Simulation summary

| Crystal | Case | Method | Remark | Result |
|---|---|---|---|---|
| H elimination from adsorbed SiH3Cl to adsorbed SiH2Cl on Si-terminated PtSi(011) (lattice axes b < a < c) carrying 5.1 F/nm² | simulation cell of 1.58 nm² in the surface plane | optB88-vdW//rev-vdW-DF2 | the same calculation in rev-vdW-DF2 missed its lab check on clean surfaces' barriers; any barrier to entering the layer is left out; the top lies below the separated reactants or products | saddle-point energy with respect to the gaseous reactant 0.10 eV |
| a shorted capacitor of wurtzite ZnO (0001) between N-ended WN(0001) electrodes | 8 cation planes thick, NiAs-type WN strained to fit the film, abrupt single-domain model, planes counted from the interface that the polarization points away from | r2SCAN+rVV10 | not checked against measurements; an electrode reconstructed | plane-resolved DOS at E = EF in cation plane no. 7 0.0086 per eV per cation; plane-resolved DOS at E = EF in cation plane no. 8 0.033 per eV per cation |